Calculations on a neutral Vac_N center in Ti2PdN in R-3m, No. 166 (28-atom supercell, elemental reference states) with hybrid DFT (HSE06) (remark: doubtful: it includes the strain energy of another functional's geometry) yield a formation energy of 4.43 eV.

Calculations on a neutral Sr_In center in SrMgIn2Al in I-4m2, No. 119 (25-atom supercell, elemental reference states) with r2SCAN+SOC (remark: doubtful: it includes the strain energy of another functional's geometry) yield a formation energy of 2.60 eV.

Calculations on a neutral Ag vacancy in La2AgAl7 in P4mm (40-atom cell, from the pure elements) with hybrid DFT (HSE06) (remark: doubtful: it includes the strain energy of another functional's geometry) yield a formation energy of 1.10 eV.

Calculations on a neutral As_Sb center (site 1 of 4) in In5GaAs2Sb4 in Pm, No. 6 (24-atom supercell, elemental reference states) with DFT (r2SCAN) (remark: doubtful: it includes the strain energy of another functional's geometry) yield a formation energy of -0.22 eV.

With DFT-PBEsol, we obtain for a neutral Nb-on-Ta antisite in Ta6Nb in R-3 (35-atom cell, Ta-rich) (remark: doubtful: the reference from which the result counts may be unsound) a formation energy of -0.06 eV.

With hybrid DFT (HSE06), we obtain for a neutral Pd_Al center in Pd4In3Al in P4/mmm, No. 123 (32-atom supercell, elemental reference states) (remark: doubtful: it includes the strain energy of another functional's geometry) a formation energy of 1.31 eV.

Calculations on a neutral Vac_Fe center (next to 1 Co and 11 Ni) in Fe3CoNi8 in Cmmm, No. 65 (24-atom supercell, elemental reference states) with PET-OMat-S (machine-learned potential) yield a formation energy of 1.81 eV.

Calculations on a neutral Nb_i center in Cs5Nb2S4Br9 in Immm, No. 71 (40-atom supercell, elemental reference states) with DFT (r2SCAN) yield a formation energy of -0.23 eV.